K4OCl2 in I4/mmm by DFT (PBEsol) => mean electron mass 0.45 m_e